Q: What does DD-r²SCANH with spin-orbit coupling give for LuCdAsSe [P3m1]?
A: The theoretical VBM–CBM gap is 1.78 eV.

Q: What does DD-r²SCANH with spin-orbit coupling give for tetragonal CaCu2O2 [I4_1/amd]?
A: The theoretical VBM–CBM gap is 2.99 eV.

Q: What does r²SCANh give for monoclinic Bi23AuAl8O48 [Pm]?
A: The theoretical VBM–CBM gap is 2.66 eV.

Task: estimate the r²SCAN result for hexagonal Al2GeC [P6_3/mmc].
Answer: theoretical VBM–CBM gap 0.00 eV

Task: estimate the HSE result for trigonal Ca5Ta4O15 [P-3c1].
Answer: theoretical VBM–CBM gap 4.94 eV

As measured, Cu2ZnSiS4 (orthorhombic, wurtzite-derived, Pmn21) has a band gap of 3.04 eV.
Task: estimate the HSE result for Cu2ZnSiS4 [P21/m].
Answer: theoretical VBM–CBM gap 2.51 eV

Q: What does HSE give for cubic Mg3ZnS4 [P-43m]?
A: The theoretical VBM–CBM gap is 4.10 eV.

Task: estimate the HSE result for GdCu18In9Ga8O36 [P-3m1].
Answer: theoretical VBM–CBM gap 1.90 eV

Task: estimate the HSE result for triclinic Cs2S3O10 [P-1].
Answer: theoretical VBM–CBM gap 7.23 eV

Q: What does HSE give for hexagonal RaTcO3 [P6_3/mmc]?
A: The theoretical VBM–CBM gap is 3.03 eV.

Q: What does HSE give for cubic Hg4Ge23 [Pm-3n]?
A: The theoretical VBM–CBM gap is 1.04 eV.

Q: What does r²SCAN give for trigonal Na5TlC12(BH4)2 [P-3m1]?
A: The theoretical VBM–CBM gap is 0.00 eV.